Q: What does r2SCAN meta-GGA give for Ge1 Nb1 Y1 (P4/nmm)?
A: The V/N is 21 Å³/atom.